Q: What does DFT-PBEsol give for SrInSn$_4$ (space group Immm)?
A: The mean density of states in a window of roughly ±0.2 eV centred on E$_F$ is 0.415 states/eV per atom, the G$_{Hill}$ is 20.30 GPa, the VRH-averaged elastic modulus E is 52.54 GPa, the isotropic Poisson ratio (VRH) is 0.294, the longitudinal wave speed c$_L$ in a polycrystal is 3.237 km s⁻¹ and the isotropic aggregate V$_S$ is 1.749 km s⁻¹.

Q: What does DFT (r2SCAN) give for a thin (100)-oriented layer of CrB (≈9-Å-thick layer)?
A: The mean density of states in a window of roughly ±0.2 eV centred on E$_F$ is 0.734 states/eV per atom.

Task: estimate the DFT-PBEsol result for TaMo$_3$ (space group P4/nmm).
Answer: mean density of states in a window of roughly ±0.2 eV centred on E$_F$ 0.444 states/eV per atom

Q: What does DFT-PBEsol give for the (100) surface plane of Mo$_2$RhNi (space group I4/mmm) (film thickness 3.7 Å)?
A: The mean density of states in a window of roughly ±0.2 eV centred on E$_F$ is 1.138 states/eV per atom.

Task: estimate the r2SCAN+SOC result for RuB (space group P6$_3$/mmc).
Answer: mean density of states in a window of roughly ±0.2 eV centred on E$_F$ 0.239 states/eV per atom and mean carrier speed at the Fermi energy 7.143 10⁵ m/s

Q: What does DFT (LDA) give for Zr2PtSi2 (space group P4/mbm)?
A: The mean density of states in a window of roughly ±0.2 eV centred on E$_F$ is 0.489 states/eV per atom.

Q: What does DFT (LDA) give for the (110) surface plane of Sr$_3$Ca$_4$Zn (space group P4/mmm) (film thickness 8.2 Å)?
A: The mean density of states in a window of roughly ±0.2 eV centred on E$_F$ is 1.112 states/eV per atom.

Task: estimate the HISS result for the (11$\bar{2}$0) surface plane of Ru$_3$CuAl$_2$ (space group P$\bar{3}$m1) (film thickness 4.2 Å).
Answer: mean density of states in a window of roughly ±0.2 eV centred on E$_F$ 0.649 states/eV per atom

Task: estimate the rev-vdW-DF2 result for the (100) surface plane of SrAuP (space group I4$_1$md) (film thickness 8.5 Å).
Answer: mean density of states in a window of roughly ±0.2 eV centred on E$_F$ 0.379 states/eV per atom

Task: estimate the hybrid DFT (HSE06) result for the (110) surface plane of MoP (space group I4$_1$md) (film thickness 5.6 Å).
Answer: mean density of states in a window of roughly ±0.2 eV centred on E$_F$ 0.731 states/eV per atom

Q: What does PBEsol+SOC give for the (11$\bar{2}$0) surface plane of TiCo$_2$P$_2$ (space group P$\bar{3}$m1) (film thickness 3.6 Å)?
A: The mean density of states in a window of roughly ±0.2 eV centred on E$_F$ is 1.232 states/eV per atom and the largest absolute orbital contribution to an atom's magnetic moment is 0.053 Bohr magnetons.

Task: estimate the hybrid DFT (HSE06) result for a thin (10$\bar{1}$0)-oriented layer of Mo$_2$GaC (ca. 8 Å thick, outermost gallium exchanged for aluminum).
Answer: mean density of states in a window of roughly ±0.2 eV centred on E$_F$ 0.536 states/eV per atom